Calculated properties

sulvanite Cu3VS4 (space group No. 215) by DFT-PBEsol => hole mass (harmonic mean over directions) 0.698 m_e
MnP-type PdGe (space group Pnma), (010) surface, 5.4 Å film by PET-MAD-S 1.6 (machine-learned potential) => surface energy 1.16 J/m²
TiCu2, slab model of the (001) surface, about 9 Å thick (on the ordered crystal's own axes), with Co for the outermost Cu by DFT (LDA) => net magnetic moment 0.10 μB per atom
SrTa3C6 (space group No. 160) by DFT-PBE => volume 12.6 Å³ per atom